At the HSE level, the (001) surface of Au4Cu4Ge [I4/mmm] (5.7 Å film) shows a calculated band-gap energy of 0.00 eV.